Computed values

Crystal & Space group & System & Functional & Result \\
\hline
Al4CN2O & I-42m & at 3 GPa & HSE06 hybrid DFT & calculated band-gap energy 3.05 eV \\
ordered BeZn$_{0.5}$Hg$_{0.5}$S$_{2}$ & P$\bar{4}$2m & biaxially strained by +1% in the (001) plane & DFT (PBEsol) & ΔE vs. the undeformed cell 1.117 meV per atom; average of the two in-plane principal stresses (tension taken as positive) 0.994 GPa \\